Computed values

| Compound | Space group | Method | Average Ni 2p3/2 core-electron binding energy (CEBE) in the core-hole approach [eV] | Largest Ni 2p3/2 core-level shift between any two sites [eV] |
|---|---|---|---|---|
| SrNi₂Sb₂ | I4/mmm | r²SCAN, with a core hole | 852.21 | 0.00 |
| NdNi₂Sb₂ | P4/nmm | r²SCAN, with a core hole | 852.42 | 0.44 |